MACE-MPA-0 (machine-learned potential) predicts that SrCa₃Hg₂Ge₂ (P4̄m2) has a volume of 26.9 Å^3/atom.